First-principles data

r2SCAN+rVV10 with HSE06 band edges predicts that the ScPtSb (110) [F-43m]/InSb (110) [F-43m] heterointerface has a valence-band edge of ScPtSb above that of InSb of 0.598 eV and a conduction-band edge of ScPtSb above that of InSb of 1.29 eV.
r2SCAN+rVV10 with HSE06 band edges predicts that the HgCdTe2 (100) [P-4m2] [zincblende (110)]/BAs (110) [F-43m] heterointerface, coincidence cell 2 has a valence-band edge of HgCdTe2 above that of BAs of -0.470 eV and a conduction-band edge of HgCdTe2 above that of BAs of -1.79 eV.
r2SCAN+rVV10 with HSE06 band edges gives the ScVO4 (101) [I41/amd]/SiS2 (010) [Ibam] heterointerface a valence-band edge of ScVO4 above that of SiS2 of -0.358 eV and a conduction-band edge of ScVO4 above that of SiS2 of -0.0950 eV.
r2SCAN+rVV10 with HSE06 band edges gives Ia-3 Lu2O3(100) on Pa-3 MgTe2(100) a valence-band edge of Lu2O3 above that of MgTe2 of -2.07 eV and a conduction-band edge of Lu2O3 above that of MgTe2 of 1.90 eV.
r2SCAN+rVV10 with HSE06 band edges predicts that the RbTmO2 (10-14) [R-3m]/LuTaO4 (010) [P2/c] heterointerface (remark: 4f levels left out) has a valence-band edge of RbTmO2 above that of LuTaO4 of 1.75 eV and a conduction-band edge of RbTmO2 above that of LuTaO4 of 1.16 eV.
r2SCAN+rVV10 with HSE06 band edges predicts that the BaAu2O4 (112) [I41/a]/ZnS (110) [F-43m] heterointerface has a valence-band edge of BaAu2O4 above that of ZnS of -0.345 eV and a conduction-band edge of BaAu2O4 above that of ZnS of -0.743 eV.
r2SCAN+rVV10 with HSE06 band edges gives the Li3PO4 (110) [Pnma]/SnO2 (101) [P42/mnm] heterointerface a valence-band edge of Li3PO4 above that of SnO2 of -0.0965 eV and a conduction-band edge of Li3PO4 above that of SnO2 of 5.01 eV.
r2SCAN+rVV10 with HSE06 band edges predicts that the RuAl2 (001) [Fddd]/CaO (100) [Fm-3m] heterointerface has a valence-band edge of RuAl2 above that of CaO of 3.50 eV and a conduction-band edge of RuAl2 above that of CaO of -1.22 eV.
r2SCAN+rVV10 with HSE06 band edges gives the CsF (100) [Fm-3m]/SiO2 (100) [P41212] heterointerface a valence-band edge of CsF above that of SiO2 of 0.387 eV and a conduction-band edge of CsF above that of SiO2 of 0.177 eV.
r2SCAN+rVV10 with HSE06 band edges gives P3221 SiO2(10-10) on P63mc ZnO(10-10) a valence-band edge of SiO2 above that of ZnO of -1.37 eV and a conduction-band edge of SiO2 above that of ZnO of 3.97 eV.
r2SCAN+rVV10 with HSE06 band edges predicts that the RuS2 (100) [Pa-3]/HfO2 (001) [P42/nmc] heterointerface has a valence-band edge of RuS2 above that of HfO2 of 2.43 eV and a conduction-band edge of RuS2 above that of HfO2 of -2.12 eV.
r2SCAN+rVV10 with HSE06 band edges predicts that the ScAlN2 (110) [Pmc21] [wurtzite (10-10)]/SrF2 (110) [Fm-3m] heterointerface, coincidence cell 2 has a valence-band edge of ScAlN2 above that of SrF2 of 5.01 eV and a conduction-band edge of ScAlN2 above that of SrF2 of 0.153 eV.
r2SCAN+rVV10 with HSE06 band edges gives the RbHoS2 (0001) [R-3m]/CdS (0001)A [P63mc] heterointerface, coincidence cell 2 (remark: 4f levels left out) a valence-band edge of RbHoS2 above that of CdS of 2.01 eV and a conduction-band edge of RbHoS2 above that of CdS of 2.97 eV.
r2SCAN+rVV10 with HSE06 band edges gives Cc Cu2GeS3(010) on F-43m TiNiSn(110) a valence-band edge of Cu2GeS3 above that of TiNiSn of -0.250 eV and a conduction-band edge of Cu2GeS3 above that of TiNiSn of 0.385 eV.
r2SCAN+rVV10 with HSE06 band edges gives the GeTe (111) [Fm-3m]/CaZnF4 (112) [I41/a] heterointerface a valence-band edge of GeTe above that of CaZnF4 of 5.61 eV and a conduction-band edge of GeTe above that of CaZnF4 of -1.93 eV.
r2SCAN+rVV10 with HSE06 band edges predicts that the ZrSe3 (001) [P21/m]/Si (110) [Fd-3m] heterointerface has a valence-band edge of ZrSe3 above that of Si of -0.174 eV and a conduction-band edge of ZrSe3 above that of Si of -0.343 eV.
r2SCAN+rVV10 with HSE06 band edges gives the AgCu2PS4 (110) [Pmn21]/Mg2Si (111) [Fm-3m] heterointerface a valence-band edge of AgCu2PS4 above that of Mg2Si of -1.53 eV and a conduction-band edge of AgCu2PS4 above that of Mg2Si of 0.429 eV.
r2SCAN+rVV10 with HSE06 band edges predicts that the Na2Se (111) [Fm-3m]/MoSe2 (0001) [P63/mmc] heterointerface has a valence-band edge of Na2Se above that of MoSe2 of 0.0538 eV and a conduction-band edge of Na2Se above that of MoSe2 of 1.60 eV.
r2SCAN+rVV10 with HSE06 band edges gives the PrAlO3 (11-20) [R-3c]/Sr2SnS4 (100) [Ama2] heterointerface (remark: 4f levels left out) a valence-band edge of PrAlO3 above that of Sr2SnS4 of -1.29 eV and a conduction-band edge of PrAlO3 above that of Sr2SnS4 of 0.566 eV.
r2SCAN+rVV10 with HSE06 band edges predicts that the CaF2 (110) [Fm-3m]/Cu3TaSe4 (110) [P-43m] heterointerface has a valence-band edge of CaF2 above that of Cu3TaSe4 of -4.17 eV and a conduction-band edge of CaF2 above that of Cu3TaSe4 of 2.93 eV.
r2SCAN+rVV10 with HSE06 band edges predicts that the Bi2GeO5 (110) [Cmc21]/TlCl (100) [Pm-3m] heterointerface, coincidence cell 2 has a valence-band edge of Bi2GeO5 above that of TlCl of -1.04 eV and a conduction-band edge of Bi2GeO5 above that of TlCl of 0.228 eV.
r2SCAN+rVV10 with HSE06 band edges predicts that the MoSe2 (0001) [P63/mmc]/AgScO2 (0001) [R-3m] heterointerface has a valence-band edge of MoSe2 above that of AgScO2 of -0.365 eV and a conduction-band edge of MoSe2 above that of AgScO2 of -2.49 eV.
r2SCAN+rVV10 with HSE06 band edges gives P-421m BaSe3(100) on R-3m B(10-11) a valence-band edge of BaSe3 above that of B of -0.981 eV and a conduction-band edge of BaSe3 above that of B of -1.18 eV.
r2SCAN+rVV10 with HSE06 band edges predicts that the Ca2ZnN2 (001) [I4/mmm]/GaAs (100) [F-43m] heterointerface has a valence-band edge of Ca2ZnN2 above that of GaAs of -0.587 eV and a conduction-band edge of Ca2ZnN2 above that of GaAs of -0.294 eV.
r2SCAN+rVV10 with HSE06 band edges predicts that the Cu2CdGeTe4 (001) [I-42m]/SiC (100) [F-43m] heterointerface has a valence-band edge of Cu2CdGeTe4 above that of SiC of 2.06 eV and a conduction-band edge of Cu2CdGeTe4 above that of SiC of 0.360 eV.
r2SCAN+rVV10 with HSE06 band edges predicts that C2/m As2Te3(001) on Pnma CaH2(001) has a valence-band edge of As2Te3 above that of CaH2 of 1.13 eV and a conduction-band edge of As2Te3 above that of CaH2 of -2.33 eV.
r2SCAN+rVV10 with HSE06 band edges predicts that the Pr2O2Te (102) [I4/mmm]/AgScSe2 (10-14) [P-3m1] heterointerface (remark: 4f levels left out) has a valence-band edge of Pr2O2Te above that of AgScSe2 of 0.131 eV and a conduction-band edge of Pr2O2Te above that of AgScSe2 of 1.03 eV.
r2SCAN+rVV10 with HSE06 band edges predicts that the CaZrO3 (010) [Pnma]/Ge (100) [Fd-3m] heterointerface has a valence-band edge of CaZrO3 above that of Ge of -3.65 eV and a conduction-band edge of CaZrO3 above that of Ge of 1.32 eV.
r2SCAN+rVV10 with HSE06 band edges gives the B6O (0001) [R-3m]/Al2O3 (01-12) [R-3c] heterointerface a valence-band edge of B6O above that of Al2O3 of 3.28 eV and a conduction-band edge of B6O above that of Al2O3 of -2.12 eV.
r2SCAN+rVV10 with HSE06 band edges predicts that the BP (110) [F-43m]/Cu2SiSe3 (010) [Cc] heterointerface has a valence-band edge of BP above that of Cu2SiSe3 of 0.148 eV and a conduction-band edge of BP above that of Cu2SiSe3 of 0.685 eV.
r2SCAN+rVV10 with HSE06 band edges gives Im-3 IrAs3(100) on Pm-3m SrTiO3(100) a valence-band edge of IrAs3 above that of SrTiO3 of 3.15 eV and a conduction-band edge of IrAs3 above that of SrTiO3 of 0.542 eV.
r2SCAN+rVV10 with HSE06 band edges gives Fd-3m Ge(110) on P3121 BaZnO2(01-12) a valence-band edge of Ge above that of BaZnO2 of 3.14 eV and a conduction-band edge of Ge above that of BaZnO2 of -0.173 eV.